DFT results

At the transition-state theory on ωB97M-V//r2SCAN+rVV10 level, Mo(CO)6 adsorbed on a full inhibitor layer of (dimethylamino)trimethylsilane (bound by SiMe3(NMe2) + H* → SiC3H9* + C2H7N; 2.8 per nm²), less one molecule per cell, on amorphous SiO2 surface with an OH density of 4.1 nm⁻² (cell footprint 1.45 nm², gas pressure set to 10 Pa) (remark: not checked against measurements; one patch of a glass that a learned potential made; the slab has a lower form; with estimated vibrations) shows a base-10 logarithm of the equilibrium fractional coverage of the intact adsorbate at 250 °C, without reactions of -7.0.
At the transition-state theory on optB88-vdW//r2SCAN+rVV10 level, tricarbonyl(trimethylenemethane)ruthenium adsorbed on a full inhibitor layer of (dimethylamino)trimethylsilane (bound by SiMe3(NMe2) + H* → SiC3H9* + C2H7N; 3.4 per nm²), less one molecule per cell, on amorphous TiO2 surface with an OH density of 4.1 nm⁻² (cell footprint 1.46 nm², gas pressure set to 10 Pa) (remark: not checked against measurements; one patch of a glass that a learned potential made; with estimated vibrations) shows a base-10 logarithm of the equilibrium fractional coverage of the intact adsorbate at 250 °C, without reactions of -7.1.
At the transition-state theory on rev-vdW-DF2//r2SCAN+rVV10 level, tricarbonyl(trimethylenemethane)ruthenium adsorbed on a full inhibitor layer of hexanethiol (bound by HexSH → C6H13S* + ½ H2; 6.1 per nm²), less one molecule per cell, on bare copper(111) (cell footprint 1.48 nm², gas pressure set to 10 Pa) (remark: not checked against measurements; with estimated vibrations) shows a base-10 logarithm of the equilibrium fractional coverage of the intact adsorbate at 250 °C, without reactions of -9.7.
At the transition-state theory on optB88-vdW//r2SCAN+rVV10 level, bis(tert-butylimido)bis(dimethylamido)molybdenum adsorbed on a full inhibitor layer of ethanol (bound by EtOH + OH* → C2H5O* + H2O; 5.4 per nm²) on amorphous Al2O3 surface with an OH density of 7.2 nm⁻² (cell footprint 1.11 nm², gas pressure set to 10 Pa) (remark: not checked against measurements; crowded by its periodic images; one patch of a glass that a learned potential made; the slab has a lower form; with estimated vibrations) shows a base-10 logarithm of the equilibrium fractional coverage of the intact adsorbate at 250 °C, without reactions of -5.1.
At the transition-state theory on ωB97M-V//r2SCAN+rVV10 level, Ge2H6 adsorbed on Cl/Si(100)-(2×1) at one Cl per dimer atom (cell footprint 1.18 nm², gas pressure set to 10 Pa) (remark: not checked against measurements) shows a base-10 logarithm of the equilibrium fractional coverage of the intact adsorbate at 250 °C, without reactions of -9.3.
At the transition-state theory on optB88-vdW//r2SCAN+rVV10 level, HfI4 adsorbed on amorphous HfO2 with 6.7 OH per nm² (1.19 nm² cell, gas at 10 Pa) (remark: not checked against measurements; one patch of a glass that a learned potential made) shows a base-10 logarithm of the equilibrium fractional coverage of the intact adsorbate at 250 °C, without reactions of 0.0.
According to transition-state theory on HSE06-D3(BJ)//r2SCAN+rVV10, HCOOH adsorbed on amorphous Si3N4 with 4.3 NH2 and 4.3 NH per nm² (1.16 nm² cell, gas at 10 Pa) (remark: not checked against measurements; one patch of a glass that a learned potential made; the slab has a lower form) has a base-10 logarithm of the equilibrium fractional coverage of the intact adsorbate at 250 °C, without reactions of -3.6.
At the transition-state theory on rev-vdW-DF2//r2SCAN+rVV10 level, Hf(NO3)4 adsorbed on a full inhibitor layer of aniline (bound by aniline → C6H6N* + ½ H2; 2.0 per nm²), less one molecule per cell, on bare tungsten(110) (cell footprint 1.48 nm², gas pressure set to 10 Pa) (remark: not checked against measurements; the adsorbed precursor is ionized, so this holds only at about one per cell; with estimated vibrations) shows a base-10 logarithm of the equilibrium fractional coverage of the intact adsorbate at 250 °C, without reactions of -7.2.
At the transition-state theory on optB88-vdW//r2SCAN+rVV10 level, bis(ethylcyclopentadienyl)ruthenium adsorbed on a full inhibitor layer of N,N-dimethylaniline (bound by PhNMe2 → C8H10N* + ½ H2; 1.9 per nm²) on bare Ru(0001) (1.57 nm² cell, gas at 10 Pa) (remark: not checked against measurements; with estimated vibrations) shows a base-10 logarithm of the equilibrium fractional coverage of the intact adsorbate at 250 °C, without reactions of -5.8.
At the transition-state theory on optB88-vdW//r2SCAN+rVV10 level, pentakis(dimethylamido)tantalum adsorbed on Cu2O(100) with 5.6×10¹⁴ cm⁻² bridging OH (copper native oxide model) (cell footprint 1.43 nm², gas pressure set to 10 Pa) (remark: not checked against measurements) shows a base-10 logarithm of the equilibrium fractional coverage of the intact adsorbate at 250 °C, without reactions of -3.8.
At the transition-state theory on optB88-vdW//r2SCAN+rVV10 level, MoCl5 adsorbed on a full inhibitor layer of C6H6 (bound by C6H6 → C6H5* + ½ H2; 2.6 per nm²) on bare molybdenum(110) (cell footprint 1.54 nm², gas pressure set to 10 Pa) (remark: not checked against measurements; the adsorbed precursor is ionized, so this holds only at about one per cell; with estimated vibrations) shows a base-10 logarithm of the equilibrium fractional coverage of the intact adsorbate at 400 °C, without reactions of -1.3.
According to transition-state theory on optB88-vdW//r2SCAN+rVV10, MoO2Cl2 adsorbed on TiN(111) fully covered by NH groups sitting where the next N atoms would be (cell footprint 0.93 nm², gas pressure set to 10 Pa) (remark: not checked against measurements; crowded by its periodic images; the adsorbed molecule is an ion) has a base-10 logarithm of the equilibrium fractional coverage of the intact adsorbate at 250 °C, without reactions of -2.5.